wurtzite AlN (P63mc), N on Al's site, net spin 0 μB at charge 0 and 1 μB at charge -1, in a metastable form at charge 0
functional: DD-r2SCAN
remark: a lower electronic state was found; such values missed their lab check
Franck–Condon relaxation energy in charge state 0 after a vertical transition from charge state -1: 1.22 eV
Huang–Rhys factor in charge state 0, starting from the geometry of charge state -1: 23
1D effective phonon energy ħΩ, charge 0, 0/-1 CCD: 48 meV
Franck–Condon relaxation energy in charge state -1 after a vertical transition from charge state 0: 1.22 eV
Huang–Rhys factor in charge state -1, starting from the geometry of charge state 0: 24
1D effective phonon energy ħΩ, charge -1, 0/-1 CCD: 47 meV

wurtzite GaN (P63mc), vacancy of Ga next to a vacancy of N, net spin 0 μB at charge 0 and 1 μB at charge -1
functional: r2SCAN meta-GGA
remark: a lower electronic state was found; such values missed their lab check
Franck–Condon relaxation energy in charge state 0 after a vertical transition from charge state -1: 0.91 eV
Huang–Rhys factor in charge state 0, starting from the geometry of charge state -1: 42
1D effective phonon energy ħΩ, charge 0, 0/-1 CCD: 19 meV
Franck–Condon relaxation energy in charge state -1 after a vertical transition from charge state 0: 1.33 eV
Huang–Rhys factor in charge state -1, starting from the geometry of charge state 0: 50
1D effective phonon energy ħΩ, charge -1, 0/-1 CCD: 25 meV

HfO$_{2}$ (Pca2$_{1}$, #29), Y$_\text{Hf}$ center, overall spin moment 2 μB when the defect charge is +1, 1 μB when it is 0
functional: DD-r2SCAN
remark: the same atoms are lower as another defect; from an extrapolated curve; such values missed their lab check
Franck–Condon relaxation energy in charge state +1 after a vertical transition from charge state 0: 1.12 eV
Huang–Rhys factor in charge state +1, starting from the geometry of charge state 0: 34

4H-SiC (P63mc), C on Si's site next to interstitial H, on the hexagonal site of Si, net spin 0 μB at charge +1 and 1 μB at charge 0, in a metastable form at charge +1
functional: HSE06 hybrid DFT
remark: such values missed their lab check
Franck–Condon relaxation energy in charge state +1 after a vertical transition from charge state 0: 0.34 eV
Huang–Rhys factor in charge state +1, starting from the geometry of charge state 0: 3.9
1D effective phonon energy ħΩ, charge +1, +1/0 CCD: 79 meV
Franck–Condon relaxation energy in charge state 0 after a vertical transition from charge state +1: 0.33 eV
Huang–Rhys factor in charge state 0, starting from the geometry of charge state +1: 3.8
1D effective phonon energy ħΩ, charge 0, +1/0 CCD: 77 meV

monoclinic Ga$_{2}$O$_{3}$, W$_\text{Ga}$ center, 6-coordinate Ga site, mean Ga–O bond length 2.00 Å, spin-only moments 1 μB (charge +2) and 2 μB (charge +1)
functional: HSE06 hybrid DFT
remark: such values missed their lab check
Franck–Condon relaxation energy in charge state +2 after a vertical transition from charge state +1: 1.02 eV
Huang–Rhys factor in charge state +2, starting from the geometry of charge state +1: 19
1D effective phonon energy ħΩ, charge +2, +2/+1 CCD: 46 meV
Franck–Condon relaxation energy in charge state +1 after a vertical transition from charge state +2: 1.01 eV
Huang–Rhys factor in charge state +1, starting from the geometry of charge state +2: 20
1D effective phonon energy ħΩ, charge +1, +2/+1 CCD: 45 meV

β-Si$_{3}$N$_{4}$, Bi$_\text{Si}$ center, spin magnetic moments of 1 and 0 μB in charge states 0 and -1, respectively, metastable in charge state 0
functional: HSE06 hybrid DFT
remark: it has rearranged away from the named sites; one charge is never the lowest (negative U); such values missed their lab check
Franck–Condon relaxation energy in charge state 0 after a vertical transition from charge state -1: 0.87 eV
Huang–Rhys factor in charge state 0, starting from the geometry of charge state -1: 12
1D effective phonon energy ħΩ, charge 0, 0/-1 CCD: 64 meV
Franck–Condon relaxation energy in charge state -1 after a vertical transition from charge state 0: 0.95 eV
Huang–Rhys factor in charge state -1, starting from the geometry of charge state 0: 12
1D effective phonon energy ħΩ, charge -1, 0/-1 CCD: 72 meV

alpha-quartz SiO$_{2}$, Cu$_\text{Si}$ center, overall spin moment 3 μB when the defect charge is 0, 2 μB when it is -1
functional: HISS
remark: such values missed their lab check
Franck–Condon relaxation energy in charge state 0 after a vertical transition from charge state -1: 0.97 eV
Huang–Rhys factor in charge state 0, starting from the geometry of charge state -1: 29
1D effective phonon energy ħΩ, charge 0, 0/-1 CCD: 24 meV
Franck–Condon relaxation energy in charge state -1 after a vertical transition from charge state 0: 1.04 eV
Huang–Rhys factor in charge state -1, starting from the geometry of charge state 0: 30
1D effective phonon energy ħΩ, charge -1, 0/-1 CCD: 26 meV

InGaZnO$_{4}$ (P2/m, #10), V$_\text{Zn}$ center, ordered cation arrangement, net magnetization 0 μB (q = 0), 1 μB (q = -1), local-minimum rather than ground-state structure for q = 0
functional: HSE06 hybrid DFT
remark: one charge is never the lowest (negative U); may be a broken-symmetry spin state; from an extrapolated curve; such values missed their lab check
Franck–Condon relaxation energy in charge state 0 after a vertical transition from charge state -1: 0.88 eV
Huang–Rhys factor in charge state 0, starting from the geometry of charge state -1: 29

zinc-blende SiGe (F-43m), Cr on Si's site, an ordered alloy, net spin 2 μB at charge 0 and 3 μB at charge -1
functional: r2SCAN meta-GGA
remark: may be a broken-symmetry spin state; such values missed their lab check
Franck–Condon relaxation energy in charge state 0 after a vertical transition from charge state -1: 0.12 eV
Huang–Rhys factor in charge state 0, starting from the geometry of charge state -1: 9.5
1D effective phonon energy ħΩ, charge 0, 0/-1 CCD: 13 meV
Franck–Condon relaxation energy in charge state -1 after a vertical transition from charge state 0: 0.06 eV
Huang–Rhys factor in charge state -1, starting from the geometry of charge state 0: 5.2
1D effective phonon energy ħΩ, charge -1, 0/-1 CCD: 12 meV

monoclinic ZrO2 (P21/c), vacancy of Zr, net spin 1 μB at charge -1 and 0 μB at charge -2, in a metastable form at charge -1
functional: HSE06 hybrid DFT
remark: one charge is never the lowest (negative U); such values missed their lab check
Franck–Condon relaxation energy in charge state -1 after a vertical transition from charge state -2: 1.53 eV
Huang–Rhys factor in charge state -1, starting from the geometry of charge state -2: 51
1D effective phonon energy ħΩ, charge -1, -1/-2 CCD: 26 meV
Franck–Condon relaxation energy in charge state -2 after a vertical transition from charge state -1: 1.60 eV
Huang–Rhys factor in charge state -2, starting from the geometry of charge state -1: 43
1D effective phonon energy ħΩ, charge -2, -1/-2 CCD: 34 meV

diamond cubic Si (Fd-3m), Sb on Si's site next to interstitial N, net spin 0 μB at charge +2 and 1 μB at charge +1
functional: DD-r2SCAN
remark: such values missed their lab check
Franck–Condon relaxation energy in charge state +2 after a vertical transition from charge state +1: 0.15 eV
Huang–Rhys factor in charge state +2, starting from the geometry of charge state +1: 7.6
1D effective phonon energy ħΩ, charge +2, +2/+1 CCD: 20 meV
Franck–Condon relaxation energy in charge state +1 after a vertical transition from charge state +2: 0.12 eV
Huang–Rhys factor in charge state +1, starting from the geometry of charge state +2: 4.8
1D effective phonon energy ħΩ, charge +1, +2/+1 CCD: 25 meV

Si2N2O (Cmc21), vacancy of O, net spin 1 μB at charge -1 and 0 μB at charge -2
functional: HISS
remark: a lower electronic state was found; such values missed their lab check
Franck–Condon relaxation energy in charge state -1 after a vertical transition from charge state -2: 1.83 eV
Huang–Rhys factor in charge state -1, starting from the geometry of charge state -2: 35
1D effective phonon energy ħΩ, charge -1, -1/-2 CCD: 47 meV
Franck–Condon relaxation energy in charge state -2 after a vertical transition from charge state -1: 1.18 eV
Huang–Rhys factor in charge state -2, starting from the geometry of charge state -1: 22
1D effective phonon energy ħΩ, charge -2, -1/-2 CCD: 46 meV

Ge-I, Pt$_\text{Ge}$ center, overall spin moment 0 μB when the defect charge is 0, 1 μB when it is -1
functional: HISS
remark: the spin is unsure; such values missed their lab check
Franck–Condon relaxation energy in charge state 0 after a vertical transition from charge state -1: 0.15 eV
Huang–Rhys factor in charge state 0, starting from the geometry of charge state -1: 15
1D effective phonon energy ħΩ, charge 0, 0/-1 CCD: 10 meV
Franck–Condon relaxation energy in charge state -1 after a vertical transition from charge state 0: 0.15 eV
Huang–Rhys factor in charge state -1, starting from the geometry of charge state 0: 17
1D effective phonon energy ħΩ, charge -1, 0/-1 CCD: 8 meV

HfZrO4 (Pc), W on Hf's site, net spin 2 μB at charge -2 and 1 μB at charge -3
functional: HISS
remark: one charge is never the lowest (negative U); such values missed their lab check
Franck–Condon relaxation energy in charge state -2 after a vertical transition from charge state -3: 1.44 eV
Huang–Rhys factor in charge state -2, starting from the geometry of charge state -3: 61
1D effective phonon energy ħΩ, charge -2, -2/-3 CCD: 20 meV
1D effective phonon energy ħΩ, charge -3, -2/-3 CCD: 18 meV